r2SCAN run on tetragonal CaLaInO2 (space group I4mm) finished: smallest eigenvalue of the plasma frequency tensor = 1.91 eV, ratio of the two largest principal plasma energies (smaller/larger) = 1, solar absorptivity of a planar surface = 49 %, visible light transmittance of a film 10 nm thick = 93 %, −ε_1/ε_2 at 633 nm = 1.67, 633 nm reflectivity = 59 %
PBEsol run on orthorhombic Mg3Zr4N7 (space group Cmmm), wavelength: 1064, thickness: 10 finished: smallest eigenvalue of the plasma frequency tensor = 0.48 eV, ratio of the two largest principal plasma energies (smaller/larger) = 0.84, width of the transparency window above the lowest plasmon = 0.73 eV, 1064 nm reflectivity = 43 %, −ε_1/ε_2 at 1064 nm = 0.00, lightness index L* = 59